According to r²SCAN with independent particles and HSE06's gap, at 589 nm, Li2TaNbO6 [R3] has a birefringence at 589 nm, if that lies below the direct gap of 0.059 and a refractive index at 589 nm, if that lies below the direct gap of 2.17.
According to r²SCAN with independent particles and HSE06's gap, at 589 nm, NbZnMgLaN4 [P1, No. 1] has a birefringence at 589 nm, if that lies below the direct gap of 0.035 and a refractive index at 589 nm, if that lies below the direct gap of 2.64.
At the r²SCAN with independent particles and HSE06's gap, at 589 nm level, Ti2La2SiO9 [C2/m, No. 12] shows a birefringence at 589 nm, if that lies below the direct gap of 0.109 and a refractive index at 589 nm, if that lies below the direct gap of 2.11.
At the r²SCAN with independent particles and HSE06's gap, at 589 nm level, Ti5Cu12O16 [I23, No. 197] shows a birefringence at 589 nm, if that lies below the direct gap of 0.000 and a refractive index at 589 nm, if that lies below the direct gap of 1.95.
According to r²SCAN with independent particles and HSE06's gap, at 589 nm, K2TeSe [Pnma] has a birefringence at 589 nm, if that lies below the direct gap of 1.296 and a refractive index at 589 nm, if that lies below the direct gap of 2.72.
According to r²SCAN with independent particles and HSE06's gap, at 589 nm, Al6Au5HgMg11LiO24 [P-1, No. 2] has a birefringence at 589 nm, if that lies below the direct gap of 0.537 and a refractive index at 589 nm, if that lies below the direct gap of 2.46.
According to r²SCAN with independent particles and HSE06's gap, at 589 nm, NbLuO3 [Ima2, No. 46] has a birefringence at 589 nm, if that lies below the direct gap of 1.157 and a refractive index at 589 nm, if that lies below the direct gap of 2.91.
According to r²SCAN+rVV10 with independent particles and HSE06's gap, at 589 nm, patronite VS4 [C2/c] has a birefringence at 589 nm, if that lies below the direct gap of 0.366 and a refractive index at 589 nm, if that lies below the direct gap of 2.72.